Simulation summary

When Pd on Si's site in 4H-SiC (P63mc) (4H polytype, charge -1, spin 3/2, on the hexagonal site of Si, about C3v symmetry, nucleus: Si with 4 C at 1.87 to 1.89 Å, 6.18 Å from the atom with the most spin, mean of 3 alike) is calculated with HSE06 (remark: the isotropic part lacks core polarization), the smallest-magnitude principal value of the ²⁹Si hyperfine tensor is -2.02 MHz, the median-magnitude eigenvalue of A(²⁹Si) is -2.03 MHz and the ²⁹Si HF tensor principal value A_ii (largest in magnitude) is -2.60 MHz.